{"formula": "Cd3Na2Se2S2", "sg": "Cmm2, no. 35", "xc": "PBEsol", "mean distance from Se to its 5 nearest neighbours [Å]": 2.719}